Calculated properties

Calculations on C16H21AlClN (#2) with r2SCAN+rVV10 yield an effective mass of holes at 17° to the c-axis of 3.3 m_e, a hole effective mass at 18° from the a* axis of 8.2 m_e and a hole effective mass m_h* at 14° from the b* axis of 17 m_e. With r2SCAN, we obtain for CdRa3Si2O8 (#164) an effective hole mass parallel to the ab plane of 7.5 m_e and a hole effective mass along the c axis of 1.7 m_e. With r2SCAN+rVV10, we obtain for AlHgBr4 (#2) a hole eff. mass (5° from a) of 1.5 m_e, a hole effective mass m_h* at 15° from the b* axis of 5.2 m_e and an effective mass of holes at 3° to the ab-plane normal of 7.4 m_e. Calculations on Er3NdK4Se8 (#166) with r2SCAN+rVV10 yield an effective hole mass parallel to the ab plane of 0.50 m_e and a hole effective mass along the c axis of 2.9 m_e. With r2SCAN, we obtain for HfGdF7 (#4) an effective mass of holes in the b direction of 22 m_e. Calculations on TlCdBrCl2 (Cmcm) with r2SCAN+rVV10 yield a hole effective mass along the c axis of 1.3 m_e, an effective mass of holes in the b direction of 2.6 m_e and an effective hole mass parallel to a of 3.0 m_e. With r2SCAN+U, we obtain for MnSb2O6Se (#15) an effective mass of holes in the b direction of 5.7 m_e. With r2SCAN+U+rVV10, we obtain for FeTlBr3 (#62) an effective mass of holes in the b direction of 0.85 m_e, an effective hole mass parallel to a of 1.6 m_e and a hole effective mass along the c axis of 1.8 m_e.